Σ5 (310)[001] symmetric tilt grain-boundary diffusion of interstitial F in CsCl-type IrAl / PBEsol (remark: not checked against measurements) / migration barrier (along [001]): 0.60 eV / migration barrier (along [1-30]): 3.39 eV / migration barrier in the easiest direction minus the bulk's: 0.21 eV / migration barrier in the easiest direction minus the bulk's, plus the segregation energy: -3.45 eV